| Compound | Symmetry | Case | Theory | Calculated band gap [eV] |
|---|---|---|---|---|
| PdTl2F6 | P-3m1 | (10-11) surface, 10.4 Å film | r²SCAN | 2.02 |
| S₈VZr₃ | R3̄m | two-dimensional crystal, 2 layers | r²SCAN+rVV10 | 0.00 |